Calculated properties

Task: estimate the RPBE//rev-vdW-DF2 result for the surface reaction CH₃CC(O)CHC_ads → CH₃C_ads + CCHCO_ads over Ru(0001).
Answer: activation barrier from the adsorbed reactant 0.40 eV